Computed values

compound, symmetry, functional, result
orthorhombic RhCo₂W, Cmcm, r2SCAN, Fermi-level DOS including spin-orbit effects 0.52 per eV per atom; spin-orbit-corrected cohesive energy E_coh 5.56 eV/atom
orthorhombic BiSr₂SbS₅, Cmc2₁, r²SCAN+rVV10, Fermi-level DOS including spin-orbit effects 0.02 per eV per atom
Ca2IrPdP2, Pmc21, r2SCAN, Fermi-level DOS including spin-orbit effects 0.59 per eV per atom
orthorhombic ZrPu₂NiS₅, Cmc2₁, r2SCAN, Fermi-level DOS including spin-orbit effects 0.20 per eV per atom